DFT results

## bare Cu(111) versus methylated amorphous SiO2 (a model of SiOCH), with 2.8 Si-CH3 and 1.4 OH per nm², initial uptake of bis(ethylcyclopentadienyl)ruthenium after the inhibitor ethanethiol (100 Pa; a layer with a one-molecule gap in each cell wherever it stays), precursor at 10 Pa
transition-state theory on r2SCAN+rVV10 (no better than guessing on published processes) results
remark: this method missed its lab check on sticking probabilities; first steps on ideal surfaces, not a film's selectivity; one patch of a glass that a learned potential made; the limits are for a further step that takes 1 s or no time; the slab may have a lower form; this approach missed its lab check on selectivity
lower limit of log10 of the uptake rate on Cu(111) over that on SiOCH (150 °C): 6.4
upper limit of log10 of the uptake rate on Cu(111) over that on SiOCH (150 °C): 10.4